compound & space group & method & mismatch between the occupied parts of the Pd d band and the copper d band [eV] \\
\hline
full-Heusler MgPd$_{2}$Sb & - & r²SCAN & 0.30 \\
Mg-Pd-In compound MgPd$_{2}$In & Fm$\bar{3}$m & r²SCAN & 0.18 \\
half-Heusler MgPdSb & - & r²SCAN & 0.23 \\
Pd-Pb-Bi compound Pd$_{2}$PbBi & P$\bar{6}$m2 & r²SCAN & 0.16 \\